- 1T-PtS₂ monolayer, free-standing, with adjacent upper-face and lower-face S vacancies at minimum separation and one Cr atom: r2SCAN+rVV10 (remark: not checked against measurements; may not be converged; the empty opening is metastable; a trap on the path costs more to leave; the highest hop lies on one face, not in the crossing; leaving the opening costs more) ΔE‡ for passage through the sheet, relative to the landing site 0.36 eV
- Ti on free-standing 1L h-BN with a V_B under +2% biaxial strain (tensile): RPBE on r2SCAN+rVV10 geometries (remark: not checked against measurements; leaving the opening costs more) ΔE‡ for passage through the sheet, relative to the landing site 1.13 eV
- single Sb adatom on a defect-free, free-standing h-BN monolayer: rev-vdW-DF2 on r2SCAN+rVV10 geometries (remark: not checked against measurements; assumes that the spin changes freely) ΔE‡ for passage through the sheet, relative to the landing site 9.30 eV
- one Ru atom on suspended single-layer 1H-WSe₂ with a pair of neighbouring V_Se in the upper face: RPBE on r2SCAN+rVV10 geometries (remark: not checked against measurements) activation energy for passing through the sheet from above, starting from the landing site 3.56 eV, penetration barrier from below, relative to the landing site 0.91 eV
- 1T-ZrS₂ monolayer, free-standing, with adjacent upper-face and lower-face S vacancies at minimum separation and one Ir atom: r2SCAN+rVV10 (remark: not checked against measurements; the empty opening is metastable; leaving the opening costs more) ΔE‡ for passage through the sheet, relative to the landing site 1.69 eV
- one Ga atom on free-standing monolayer 1T-SnS2 with one S vacancy in the upper face: r2SCAN+rVV10 (remark: not checked against measurements; from below, a trap on the path costs more to leave) activation energy for passing through the sheet from above, starting from the landing site 0.91 eV, penetration barrier from below, relative to the landing site 1.08 eV
- one molybdenum atom on an unsupported 1H-MoSe₂ monolayer with a pair of selenium vacancies stacked directly above one another in the two faces: r2SCAN+rVV10 (remark: not checked against measurements; leaving the opening costs more) ΔE‡ for passage through the sheet, relative to the landing site 1.67 eV
- one Fe atom on suspended single-layer 1H-WS₂ with a pair of neighbouring V_S in the upper face: HSE06+rVV10 on r2SCAN+rVV10 geometries (remark: not checked against measurements) activation energy for passing through the sheet from above, starting from the landing site 4.03 eV, penetration barrier from below, relative to the landing site 2.41 eV
- W adatom on monolayer 1H-MoS₂ (free-standing, one S vacancy in the upper face) under 6% biaxial tension: HSE06+rVV10 on r2SCAN+rVV10 geometries (remark: not checked against measurements) activation energy for passing through the sheet from above, starting from the landing site 1.01 eV, penetration barrier from below, relative to the landing site 1.01 eV
- one Nb atom on a free-standing pristine TiS₂ monolayer with the octahedral 1T structure: r2SCAN+rVV10 (remark: not checked against measurements; a trap on the path costs more to leave) ΔE‡ for passage through the sheet, relative to the landing site 1.20 eV
- lone Li atom on a substrate-free pristine 1H-MoS₂ single layer: r2SCAN+rVV10 (remark: not checked against measurements) ΔE‡ for passage through the sheet, relative to the landing site 4.26 eV
- one Pt atom on a free-standing pristine PtS₂ monolayer with the octahedral 1T structure: r2SCAN+rVV10 (remark: not checked against measurements) ΔE‡ for passage through the sheet, relative to the landing site 3.14 eV
- 1T-SnS₂ monolayer, free-standing, with adjacent upper-face and lower-face S vacancies at minimum separation and one Sn atom: HSE06+rVV10 on r2SCAN+rVV10 geometries (remark: not checked against measurements; a trap on the path costs more to leave) ΔE‡ for passage through the sheet, relative to the landing site 1.44 eV
- one Re atom on a free-standing pristine PtSe₂ monolayer with the octahedral 1T structure: HSE06+rVV10 on r2SCAN+rVV10 geometries (remark: not checked against measurements; may not be converged; a trap on the path costs more to leave; this method shows no barrier at that structure) ΔE‡ for passage through the sheet, relative to the landing site -0.03 eV
- 1T-PtSe₂ monolayer, free-standing, with adjacent upper-face and lower-face Se vacancies at minimum separation and one Ti atom: rev-vdW-DF2 on r2SCAN+rVV10 geometries (remark: not checked against measurements; may not be converged; a trap on the path costs more to leave) ΔE‡ for passage through the sheet, relative to the landing site 0.34 eV
- one Li atom on a free-standing pristine ZrS₂ monolayer with the octahedral 1T structure: HSE06+rVV10 on r2SCAN+rVV10 geometries (remark: not checked against measurements; may not be converged) ΔE‡ for passage through the sheet, relative to the landing site 3.63 eV
- lone copper atom on a free-standing one-layer GaS membrane with one missing S atom in the top face: RPBE on r2SCAN+rVV10 geometries (remark: not checked against measurements; a trap on the path costs more to leave; from below, a trap on the path costs more to leave; leaving the opening costs more) activation energy for passing through the sheet from above, starting from the landing site 1.48 eV, penetration barrier from below, relative to the landing site 0.69 eV
- one Sr atom on free-standing pristine monolayer 1T-PtS2: RPBE on r2SCAN+rVV10 geometries (remark: not checked against measurements; assumes that the spin changes freely) ΔE‡ for passage through the sheet, relative to the landing site 3.54 eV, penetration barrier through the sheet from the most stable site 3.74 eV
- one potassium atom on an unsupported 1H-MoTe₂ monolayer with a pair of tellurium vacancies stacked directly above one another in the two faces: rev-vdW-DF2 on r2SCAN+rVV10 geometries (remark: not checked against measurements; the highest hop lies on one face, not in the crossing) ΔE‡ for passage through the sheet, relative to the landing site 2.85 eV
- one Al atom on free-standing pristine monolayer 1H-WSe₂, at 4% biaxial tension: HSE06+rVV10 on r2SCAN+rVV10 geometries (remark: not checked against measurements) ΔE‡ for passage through the sheet, relative to the landing site 1.50 eV, penetration barrier through the sheet from the most stable site 2.01 eV
- 1T-HfS₂ monolayer, free-standing, with adjacent upper-face and lower-face S vacancies at minimum separation and one Ru atom: RPBE on r2SCAN+rVV10 geometries (remark: not checked against measurements; leaving the opening costs more) ΔE‡ for passage through the sheet, relative to the landing site 1.48 eV
- In (single atom) / free-standing pristine 1L GaSe: RPBE on r2SCAN+rVV10 geometries (remark: not checked against measurements) ΔE‡ for passage through the sheet, relative to the landing site 2.66 eV
- single Mg adatom on a defect-free, free-standing h-BN monolayer: rev-vdW-DF2 on r2SCAN+rVV10 geometries (remark: not checked against measurements) ΔE‡ for passage through the sheet, relative to the landing site 6.80 eV
- one Cu atom on free-standing pristine monolayer 1T-PtSe2: r2SCAN+rVV10 (remark: not checked against measurements) ΔE‡ for passage through the sheet, relative to the landing site 1.20 eV, penetration barrier through the sheet from the most stable site 1.27 eV